Computed values

According to r2SCAN meta-GGA, BaPt3Si (space group P4mm, tetragonal) has a K_0 of 127 GPa.